Calculated properties

[r2SCAN molecular dynamics] fluorinated (-111)-oriented surface of monoclinic-phase HfO2 with fluorine at 18.3 atoms per square nanometre, one impact of a neutral 25 eV Ar atom, incident at 30° from the normal, on a line that passes 1.02 Å from F 1.2 Å above the top and 1.97 Å from F 1.0 Å above the top, slab at 0 K, depths below the host's highest atom, negative above it (remark: the total energy wasn't well conserved; one trajectory, not a mean): slab kinetic energy at 33.1 fs = 7.72 eV, slab kinetic energy at 43.4 fs = 8.61 eV, slab kinetic energy at 79.5 fs = 12.55 eV, slab kinetic energy at 95.4 fs = 9.60 eV, slab kinetic energy at 112 fs = 6.41 eV, slab kinetic energy at 145.5 fs = 7.87 eV
[hybrid DFT (HSE06)] monoclinic zirconium dioxide (space group P2_1/c, no. 14), Tc-for-Zr substitution (Tc_Zr), net spin 2 μB at charge -3 and 1 μB at charge -4, in a metastable form at charge -4 (remark: one charge is never the lowest (negative U); the spin is unsure; one charge would lose its carrier to a band; such energies were too low in their lab check): vertical defect-to-conduction-band transition energy, initial charge -4 = 1.32 eV
[HSE06 on r2SCAN geometries] In2O3 in the amorphous phase, O atom (bonded to 4 In; 2.66 Å from the defect) at an O vacancy with one H 2.8 Å away (charge -1; as H on metal; the missing O was bonded to 4 In; the metals nearest to the vacant site are In at 1.8 Å, In at 2.1 Å, In at 2.1 Å, In at 2.6 Å and In at 3.7 Å) (remark: such values missed their lab check; a learned potential made the glass; it may ionize in a larger cell; metals trap two of the electrons, and in HSE06 such forms are almost never as stable as charge +1): NQCC C_Q for ¹⁷O = 2.88 MHz
[RPBE on r2SCAN geometries] iridium monosilicide (space group Pnma, no. 62), Ru interstitial defect (Ru_i) (remark: not checked against measurements): heat of solution of Ru from bulk ruthenium = 2.04 eV
[r2SCAN with semicore states] amorphous oxide with a metal composition of In:Ga:Zn = 1:1:4, O atom (bonded to 2 In and 2 Zn at 2.01 to 2.15 Å), defect-free, quenched sample 5 (remark: such values missed their lab check; a learned potential made the glass): NQCC C_Q for ¹⁷O = 1.86 MHz
[DFT-PBEsol] TaN (space group P-62m), ε-phase structure, in tension along [2-1-10], other stresses relaxed: true tensile stress σ at ε = 15% = 52.0 GPa, true tensile stress σ at ε = 17.5% = 56.6 GPa, true tensile stress σ at ε = 20% = 59.4 GPa, true tensile stress σ at ε = 20.5% = 59.6 GPa, true tensile stress σ at ε = 20.8% = 59.6 GPa, true tensile stress σ at ε = 21.2% = 59.0 GPa
[r2SCAN with a full core hole] melt-quenched amorphous InGaZnO4 (quench rate 270 K/ps), O atom (of a hydroxyl; neighbours Zn at 2.05 Å (which has 4 O), In at 2.22 Å (5 O), In at 2.25 Å (6 O); H at 0.966 Å; 0.97 Å from the defect) at interstitial H (charge +1; as a hydroxyl; nearest metals Zn at 2.5 Å, In at 2.8 Å, In at 2.8 Å, Ga at 3.0 Å and In at 3.1 Å) (remark: such values missed their lab check; a learned potential made the glass): O K-edge onset energy relative to that of the same atom in the defect-free cell = 2.56 eV, defect-induced shift of the same atom's O K-edge absorption centroid = 0.94 eV
[DFT (r2SCAN)] amorphous oxide with a metal composition of In:Ga:Zn = 2:2:1, H atom (of a hydroxyl; nearest O at 0.970 and 2.17 Å; its O has In at 2.17 Å (which has 5 O), In at 2.28 Å (6 O)) at interstitial H (charge -1; as a hydroxyl; nearest metals In at 2.6 Å, Ga at 2.7 Å, In at 2.8 Å, Ga at 2.8 Å and In at 2.8 Å) (remark: such values missed their lab check, which had only other elements; a learned potential made the glass; metals trap two of the electrons, and in HSE06 such forms are almost never as stable as charge +1; includes a lasting rearrangement of the glass): ²H QCC (C_Q) = 0.285 MHz, electric-field-gradient (EFG) asymmetry η = 0.06
[LAK on r2SCAN geometries] amorphous In-Ga-O with In:Ga = 2:1, O atom (bonded to 2 In and 1 Ga; 3.00 Å from the defect) at interstitial H (charge -1; as H on metal; nearest metals Ga at 1.6 Å, In at 2.5 Å, In at 2.8 Å, In at 3.0 Å and Ga at 3.2 Å) (remark: such values missed their lab check; a learned potential made the glass; usually not the lowest form at this charge): NQCC C_Q for ¹⁷O = 4.35 MHz
[DFT (r2SCAN)] F-43m SiGe containing 3.7×10²⁰ cm⁻³ of S_Ge defects (1.56% of Ge sites), ordered alloy, periodic array of neutral dopants, at the undoped r2SCAN lattice, site symmetry -43m, no spin-orbit coupling (remark: not checked against measurements; another form is close in energy, and other methods may prefer it; its carriers are neither clearly free nor bound; the conduction band edge is ill-defined): conduction band edge shift ΔEc on doping (lowest split level) = -0.199 eV, spectral weight of the lowest CBM-derived level = 45 %, energy shift on doping of the second-lowest component of the split conduction band minimum = 0.041 eV, unfolding weight of the second CBM sublevel in order of increasing energy = 24 %, shift ΔE of the third-lowest CBM-derived level upon doping = 0.174 eV, spectral weight of the third-lowest level into which the conduction band edge splits = 30 %
[RPBE on rescaled rev-vdW-DF2 geometries] outward migration of oxygen at the Ni/Si-terminated (010) surface of NiSi, axes b < a < c, the most weakly bound atom of an adsorbed layer of 5.2 O atoms/nm² (3 per cell), with the others left on the surface, from its most stable site 2.15 to 4.3 Å deep to that up to 2.15 Å deep (remark: not checked against measurements; metastable, as a structure with a displaced host atom lies lower; a whole plane shifted sideways, so it may depend on the slab's size; the saddle leads to a state with a displaced host atom; not the effective barrier, as the route passes a lower minimum that would trap the atom): ETS − EIS without zero-point energy = 0.47 eV
[r2SCAN+rVV10] isolated O adatom on Nb(100): shortest distance to an Nb atom at the most stable adsorption site = 2.22 Å, height above the topmost atom of the clean surface at the most stable adsorption site = 0.65 Å, Bader charge at the most stable site = -1.33 e, size of the adatom's Hirshfeld spin moment at its lowest-energy binding site = 0.00 μ_B
[G0W0@ωB97X-D3(BJ)//ωB97X-D3(BJ)] gaseous GaCl2(NH2), name: amidodichlorogallium (remark: not checked against measurements): negative of the energy of occupied level 14 relative to vacuum, counted from the highest, degenerate levels grouped = 28.1 eV
[RPBE//rev-vdW-DF2] Cu(CH3C(CH2)CH3) adsorbed on Al/Cu-terminated η2-CuAl(001) (axes b < c < a) (remark: the same calculation in rev-vdW-DF2 missed its lab check): reaction energy of formation from solid copper, gaseous CH4 and gaseous H2 = 3.79 eV
[hybrid DFT (HSE06)] θ-aluminum oxide (space group C2/m, no. 12), complex of an O monovacancy and a Si-for-Al substitution (V_O–Si_Al), charge 0, spin 1/2, on the Al site with 4 O at a mean 1.77 Å and the O site with 3 Al at a mean 1.79 Å, about C1 symmetry, nucleus: Al with 3 O at 1.81 to 1.87 Å and 1 Si at 2.45 Å, 2.99 Å from the atom with the most spin (remark: the isotropic part lacks core polarization): smallest-magnitude principal value of the ²⁷Al hyperfine tensor = 26.8 MHz, principal ²⁷Al hyperfine coupling of second-largest magnitude = 30.6 MHz, largest-magnitude principal value of the ²⁷Al hyperfine tensor = 82.1 MHz
[r2SCAN ΔSCF on r2SCAN+rVV10 geometries] bare Cu(111) surface, C atom (in C5H5; bonded to H and 2 C, and to Cu of the surface; one of 5 alike) of reacted LaCp3 (split into C10H10La (on Cu) and C5H5 (on Cu)), coverage 1.14 per nm² (remark: not checked against measurements; other products may be lower): core-level C 1s binding-energy shift (relative to C bonded to H, 2 C and La in gaseous LaCp3, after adding the adsorbate-free surface's work function) = -0.50 eV, initial-state part of the C 1s shift (relative to C bonded to H, 2 C and La in gaseous LaCp3, after adding the adsorbate-free surface's work function) = 1.93 eV, final-state (screening) part of the C 1s shift (relative to C bonded to H, 2 C and La in gaseous LaCp3, after adding the adsorbate-free surface's work function) = -2.43 eV
[binary-encounter-Bethe (BEB) theory on Hartree-Fock orbitals with an ωB97M-V threshold] gaseous AlMe2Ph, name: dimethyl(phenyl)aluminium (remark: this method missed its lab check): maximum total electron ionization cross section σ_max = 21.6 Å²
[HSE06 on r2SCAN geometries] amorphous In-Ga-Zn oxide (In:Ga:Zn = 2:1:3), O atom (bonded to 2 In and 2 Zn; 2.79 Å from the defect) at an O vacancy holding one H (charge -1; as H on metal; the missing O was bonded to 2 In, 1 Ga and 1 Zn; nearest metals In at 2.0 Å, In at 2.2 Å, Zn at 2.5 Å, Ga at 3.0 Å and Zn at 3.1 Å) (remark: such values missed their lab check; a learned potential made the glass; metals trap two of the electrons, and in HSE06 such forms are almost never as stable as charge +1; the sign means little, as η is near 1): NQCC C_Q for ¹⁷O = 2.11 MHz
[DFT (r2SCAN)] zinc sulphide (space group P6_3mc, no. 186), (0001) facet, wurtzite structure, 18.8 Å slab, with a stepped cut in a cell of 7.62 × 7.62 Å at 60°, on one of the slab's two faces, for the Zn atom 1.45 Å below the outermost atom (remark: may depend on the slab's thickness): q_Bader = 1.01 e, d_min(Zn-S) = 2.363 Å
[DFT-PBEsol] one Ti atom adsorbed on the Ir(111) slab with an applied equibiaxial tensile strain of 1.5% (remark: not checked against measurements): ΔE_hop, easy direction = 0.449 eV
[LAK on r2SCAN geometries] amorphous In-Zn-O with In:Zn = 1:2, Zn atom (bonded to 4 O; to 5 O without the defect; 2.81 Å from the defect) at interstitial H (charge -1; as H on metal; nearest metals Zn at 1.8 Å, In at 1.9 Å, In at 2.3 Å, Zn at 2.8 Å and Zn at 3.2 Å) (remark: such values missed their lab check; a learned potential made the glass; usually not the lowest form at this charge; includes a lasting rearrangement of the glass): C_Q(⁶⁷Zn) = -19.0 MHz
[HISS] oxygen vacancy (V_O) in the vicinity of the β-Ga2O3(010)/amorphous SiO2 interface, 2.4 Å into the β-Ga2O3 from interface 1, at a site bonded to 4 Ga (remark: one site in one model; the same calculation in HSE06 missed its lab check): (+2/0) CTL referenced to the VBM of β-Ga2O3 = 4.04 eV
[PBEsol on HSE06 geometries] zinc-blende gallium phosphide (space group F-43m, no. 216), Nb-for-Ga substitution (Nb_Ga), charge +1, spin 1/2, about D2d symmetry, nucleus: Ga with 4 P at 2.35 to 2.41 Å, 3.88 Å from the atom with the most spin, mean of 4 alike: site spin magnetisation (Voronoi-cell integration) = 0.000 electrons
[DLPNO-CCSD(T)/CBS//B3LYP-D4 plus ωB97M-V/SMD solvation] F⁻-induced Si–Sn bond scission in the SiGeSn model cluster SiH2(OH)-SnH3 in water, 3 further explicit waters, etchant at 1 mol/L, associative path (remark: this method missed its lab check; no saddle was found, so a constrained structure stands in for it): Gibbs energy of activation Δ‡G for TS1 measured from the isolated reactants (formation of the Si-F bond, 25 °C) = 41.8 kJ/mol
[r2SCAN+rVV10] (001)-oriented ferroelectric PbZr0.5Ti0.5O3 film (P4mm) sandwiched between short-circuited TiC(001) electrodes, 17 cation planes thick, ending in (Zr,Ti)O2, ordered alloy, rock-salt TiC strained to fit the film, abrupt single-domain model (remark: not checked against measurements; the electrode is strained by up to 7.7%): mid-film ε⊥ (vs. bulk clamped to the film's in-plane lattice) = -0.8 %
[HSE06 on r2SCAN geometries] amorphous In-Ga-O with In:Ga = 3:1, O atom (bonded to 3 In; 3.31 Å from the defect) at interstitial H (charge -1; as a hydroxyl; nearest metals In at 2.5 Å, In at 2.5 Å, In at 2.6 Å, In at 2.8 Å and In at 3.2 Å) (remark: such values missed their lab check; a learned potential made the glass; metals trap two of the electrons, and in HSE06 such forms are almost never as stable as charge +1; includes a lasting rearrangement of the glass): NQCC C_Q for ¹⁷O = 4.93 MHz
[r2SCAN ΔSCF] amorphous In-Zn-O with In:Zn = 2:1, random atom, defect-free (remark: not checked against measurements; a learned potential made the glass): site-averaged O 1s CLS in 3-fold indium coordination (10 sites, site BE minus mean O BE in the defect-free film) = -0.14 eV, site-averaged oxygen 1s core-electron binding energy shift (ΔCEBE) for the 26 sites bonded to 3 indium and 1 zinc atoms, relative to the oxygen mean in the defect-free film = 0.01 eV, site-averaged O 1s CLS in 4-fold indium coordination (9 sites, site BE minus mean O BE in the defect-free film) = 0.16 eV, site-averaged oxygen 1s core-electron binding energy shift (ΔCEBE) for the 4 sites bonded to 1 indium and 3 zinc atoms, relative to the oxygen mean in the defect-free film = 0.09 eV, Zn 2p XPS binding-energy shift from the element's mean in the defect-free film (16-site average) = -0.05 eV, Zn 2p core-level binding energy shift relative to the Zn average in the defect-free film (minimum over 16 sites) = -0.55 eV
[RPBE//rev-vdW-DF2] surface reaction HCOOH_ads → HCOO_ads + H_ads on Ru(0001) with 9.8 × 10¹⁴ cm⁻² of preadsorbed O, 1.02 nm² cell: activation energy from the adsorbed reactant = 0.79 eV, Ea of the reverse step, with the products adsorbed apart as the reference = 0.92 eV, change in transition-state energy from the clean surface, with both energies relative to the gas = 0.48 eV
[PBEsol at r2SCAN's lattice] 3C-silicon carbide (space group F-43m, no. 216), complex of a H interstitial defect and an O-for-C substitution (H_i–O_C), 3C polytype, charge +1, C2v symmetry, local vibrational mode: the 2nd highest of 3: harmonic vibrational frequency (90-site supercell, single k-point) = 1170 cm⁻¹
[r2SCAN ΔSCF on r2SCAN+rVV10 geometries] Si(100)-(2×1), with one H on each dimer atom, C atom (in C8H18N2Ni; bonded to 3 H and C; C-C 1.52 Å; one of 4 alike) of the adsorbed product of the step Si-H* + Ni(iPr-amd)2 → Si-Ni(iPr-amd)* + HiPr-amd (iPr-amd = N,N'-diisopropylacetamidinato), coverage 0.85 per nm² (remark: not checked against measurements; the product may have lower forms): C 1s core-level shift with respect to C bound to 4 H atoms in gaseous CH4 = -1.30 eV, initial-state C 1s chemical shift referenced to C bonded to 4 H atoms in the free CH4 molecule = 0.75 eV, final-state relaxation contribution to the C 1s chemical shift from carbon bonded to 4 hydrogen atoms in the free CH4 molecule = -2.05 eV
[HISS] Al on Si's site near the interface of SiO2 on the polar faces of 4H-SiC, 5.9 Å into the 4H-SiC from interface 1, the Si face, (0001), of 4H-SiC against SiO2 (remark: one site in one model; the same calculation in HSE06 missed its lab check): (0/-1) charge transition level above the VBM of 4H-SiC = 0.77 eV
[hybrid DFT (HSE06)] beta-silicon nitride, complex of a Si antisite on the N site and an Al-for-Si substitution (Si_N–Al_Si), charge +1, spin 1/2, on the N site with 3 Si at a mean 1.73 Å, about C1 symmetry, nucleus: N with 3 Si at 1.72 to 1.73 Å, 3.09 Å from the atom with the most spin (remark: this charge is never the stable one): Np↑ − Np↓ in the atom's PAW sphere = 0.027 electrons